Simulation summary

scalar-relativistic r2SCAN predicts that a two-atom system of uncharged Br and Re in free space (lowest electronic state found) has an E_HOMO at R = 0.35 Å of -3.65 eV, an E_HOMO at R = 0.4 Å of -4.23 eV, an E_HOMO at R = 0.45 Å of -4.13 eV, an E_HOMO at R = 0.5 Å of -4.59 eV, an E_HOMO at R = 0.6 Å of -4.37 eV and an E_HOMO at R = 0.7 Å of -4.44 eV.
r2SCAN ΔSCF gives the F(O) defect in monoclinic hafnium oxide (space group P2₁/c) (charge -1, on the O site with 3 Hf at 2.04 to 2.14 Å, atom: Hf with 6 O at 2.07 to 2.28 Å and 1 F at 2.24 Å, 2.2 Å from the defect) (remark: such values missed their lab check, which had only other elements; the frozen core may make Hf's shifts 10 to 20% too large; less sure, as charge may have moved towards the hole) a Hf 4f XPS chemical shift relative to the defect-free host of -1.84 eV and a final-state contribution to the Hf 4f core-level shift relative to the perfect crystal of -1.06 eV.
HSE06 on r2SCAN geometries gives an O atom (neighbours Zn at 1.99 Å (which has 5 O), In at 2.03 Å (5 O), In at 2.05 Å (5 O); 1.57 Å from the defect) at an O vacancy (charge +1; the missing O was bonded to 3 In and 1 Ga; nearest metals In at 2.0 Å, In at 2.1 Å, In at 2.4 Å, Ga at 2.4 Å and Ga at 2.9 Å) in InGaZnO₄ (amorphous) (remark: a learned potential made the glass; this form is never the stable one in HSE06) a s-orbital spin population in the atom's PAW sphere of 0.007 electrons and a p-orbital spin population in the atom's PAW sphere of 0.053 electrons.
r2SCAN+rVV10 gives GaEt3 adsorbed on Si(100)-(2×1), with one Cl on each dimer atom (coverage 0.85 per nm², intact) (remark: at best metastable, as a reacted form is lower in r2SCAN+rVV10) a substrate deformation energy E_def,sub of 0.01 eV, a ΔE_def of the adsorbate of 0.03 eV, an interaction energy of the deformed adsorbate and surface of -0.57 eV and a nonlocal dispersion contribution to the adsorption energy of -0.38 eV.
PBE0-D3(BJ) on r2SCAN+rVV10 geometries predicts that one NO molecule in amorphous phase of Si₄O₅N₂ (at one cell's bottleneck, in a ring of 8 Si, 3 N and 5 O atoms, centred 1.97 Å from the nearest atom of the undisturbed glass, closest contact O to O 2.41 Å) (remark: not checked against measurements; a learned potential made the glass; the search can miss sites where the gas takes an electron or reacts; a structure isn't fully relaxed) has a diffusion activation energy ED (maximum along the most favourable pathway through the glass, measured from the most stable site) of 0.95 eV.
ωB97M-V//PBE0-D3(BJ) predicts that the gas-phase reaction Ga(hfac)3 → Ga(hfac)2 + hfac (hfac: hexafluoroacetylacetonato) (remark: not checked against measurements) has a bond dissociation enthalpy (BDE) at 298 K of 398.6 kJ mol⁻¹, a G(products) − G(reactants) at 298 K and 1 bar of 332 kJ mol⁻¹, a G(products) − G(reactants) at 500 K and 1 bar of 283 kJ mol⁻¹ and a G(products) − G(reactants) at 700 K and 1 bar of 235 kJ mol⁻¹.
rev-vdW-DF2 predicts that the reaction Ru(C6H6)(chd)* → Ru(C6H6)* + chd* on Ru(0001) precovered with 7.5 O per nm² (1.59 nm² cell, chd: 1,3-cyclohexadiene) (remark: this method missed its lab check on clean surfaces' barriers; the clean surface's value is doubtful; it binds differently on the clean surface) has a transition-state destabilization relative to the clean surface, both energies referenced to the gas (positive = less stable) of 2.49 eV.
LAK on r2SCAN geometries gives an In atom (bonded to 5 O; 3.69 Å from the defect) at an O vacancy (charge +2; the missing O was bonded to 1 In, 1 Ga and 2 Zn; nearest metals Zn at 2.0 Å, Ga at 2.1 Å, In at 2.3 Å, Zn at 2.8 Å and Zn at 3.0 Å) in amorphous In-Ga-Zn oxide (In:Ga:Zn = 5:1:6) (remark: such values missed their lab check, which had only other elements; a learned potential made the glass) an indium-115 quadrupolar coupling C_Q of 361 MHz.
r2SCAN+rVV10 gives the reaction N-TaCl4* + NH3 → N-TaCl3(NH2)* + HCl (co-reactant's ligand exchange; following N-H* + TaCl5 → N-TaCl4* + HCl; the grafted Ta is bonded to one N of the surface; one surface proton has also moved) on β-Si₃N₄(0001) with mixed NH₂ (6.0 per nm²) and NH (6.0 per nm²) termination (1.50 nm² cell) (remark: not checked against measurements) an adsorption energy before reaction (negative if bound) of -0.92 eV and a reaction energy at the most stable site found, from separated reactants to separated products of 0.88 eV.
rev-vdW-DF2 predicts that Mo((CH3)3CNH2)((CH3)3CN)(NH) adsorbed on Mo/N-terminated β-Mo2N(001) (remark: this method missed its lab check) has a formation energy w.r.t. Mo(s) + CH₄(g) + NH₃(g) + H₂(g) of 3.00 eV.
transition-state theory with Eckart tunneling on ωB97M-V//ωB97X-D3(BJ) gives the gas-phase oxidative addition Rh(acac)(cod) + SiH2Cl2 → RhH(SiHCl2)(acac)(cod) (acac: acetylacetonate, cod: 1,5-cyclooctadiene) (remark: this method missed its lab check on rates; may be far slower at low pressure) a log10 of the fraction of collisions leading to reaction at 100 °C (high-pressure limit) of -7.4, a log10 of the fraction of collisions leading to reaction at 200 °C (high-pressure limit) of -7.2, a log10 of the fraction of collisions leading to reaction at 300 °C (high-pressure limit) of -7.1 and a log10 of the fraction of collisions leading to reaction at 400 °C (high-pressure limit) of -7.0.
PBEsol ΔSCF on r2SCAN+rVV10 geometries gives an F atom (in C4F6; bonded to C; F-C 1.31 Å; one of 3 alike) of reacted hexafluorobutadiene (turned into C5H3F6 (with CH3 from the slab, on Si)) on (101) face of alpha-cristobalite (SiO₂) bearing 4.9 silicon-bonded CH₃ groups per square nanometer (coverage 0.61 per nm²) (remark: its lab check passed, but had no case like this; other products may be lower) a binding energy Eb of the fluorine 1s level with respect to the vacuum level of the surface without adsorbates (calibrated to one measured line) of 693.30 eV.
DFT-LDA predicts that polar orthorhombic HfO₂ (space group Pca2_1) with 3.12% of the cations replaced by Y and 3.12% by Nb (stress-free, one quasi-random Hf30YNbO64 cell, uniform polarization reversal through the tetragonal structure) (remark: the same calculation in r2SCAN+rVV10 missed its lab check; real films switch at far lower fields) has an Ec,int from the path's maximum slope, forward direction of 17.6 MV/cm and an intrinsic switching field from the maximum slope of the energy path, backward of 17.6 MV/cm.
r2SCAN meta-GGA predicts that an O atom (bonded to 3 Ga; 2.41 Å from the defect) at interstitial H (charge -1; as H on metal; nearest metals Ga at 1.5 Å, Ga at 2.3 Å, Ga at 3.0 Å, Ga at 3.4 Å and Ga at 3.5 Å) in amorphous Ga2O3 (remark: such values missed their lab check; a learned potential made the glass; usually not the lowest form at this charge; includes a lasting rearrangement of the glass) has a ¹⁷O quadrupolar coupling constant C_Q of 6.60 MHz and an asymmetry parameter of the nuclear quadrupole interaction of 0.82.
PBE0-D3(BJ)//ωB97X-D3(BJ) gives the gas-phase dissociation GeMe3(CH2tBu) → GeMe3 + CH2tBu (remark: not checked against measurements) a D_0 of 3.18 eV.
rev-vdW-DF2 gives the reaction BF2* → BF* + F* on Mo(110) (remark: this method missed its lab check) a reaction barrier measured from the adsorbed reactant of 0.28 eV.